formula, system, functional, remark, result
amorphous Al2O3 with 7.2 OH per nm², "reaction Mo(MeCp)(CO)2(NO) → Mo(MeCp)(CO)(NO)* + CO (Mo(MeCp)(CO)2(NO) = dicarbonyl(methylcyclopentadienyl)(nitrosyl)molybdenum) at a full inhibitor layer of acetic acid (bound by AcOH + OH* → C2H3O2* + H2O; 5.4 per nm²), less one molecule per cell,, 1.11 nm² cell", r2SCAN+rVV10, not checked against measurements; one patch of a glass that a learned potential made; the reference layer relaxed to a lower form; the slab has a lower form, "ETS relative to the separated reactants 2.06 eV; activation barrier from the adsorbed state 2.96 eV; shift of the transition-state energy by the inhibitor, inhibited less uninhibited surface, each at its best site 1.96 eV; adsorbed-product state energy with respect to the isolated reactants 1.15 eV; ΔE, separated reactants → separated products 1.33 eV"
Ru at the Σ5 (310)[001] symmetric tilt grain boundary in fcc Rh, "substituting for Rh 0.6 Å from the boundary plane, one solute atom per 0.91 nm²", r2SCAN meta-GGA, this method missed its lab check, "dopant or impurity segregation energy, bulk Rh substitutional site as zero (negative if trapped) 0.05 eV"
clean GaAs(111)B-2×2, "reaction GaCH3(g) → GaCH3* (adsorption of a growth species), 1.66 nm² cell", RPBE//r2SCAN+rVV10, not checked against measurements; a bond of the slab itself opens, adsorption energy (negative values indicate binding) -1.09 eV
the reaction Al(C2H5)3* → Al(C2H5)2* + C2H5* on Al-terminated θ-CuAl2(001) precovered with 21.9 Cu per nm², 1.46 nm² cell, harmonic transition-state theory on r2SCAN+rVV10//rev-vdW-DF2, "the same calculation in rev-vdW-DF2 missed its lab check on clean surfaces' barriers; the surface itself rearranges; the layer rearranges into a lower form than its reference; an adsorbed state may be short-lived; the layer has a lower arrangement that the search missed; counts from the reactant's rearranged layer; the layer is metastable; may be too fast, as any rise to the separated fragments isn't counted", log10 of the forward rate constant in s⁻¹ at 200 °C 8.8; log10 of the forward rate constant in s⁻¹ at 300 °C 9.6; log10 of the forward rate constant in s⁻¹ at 400 °C 10.2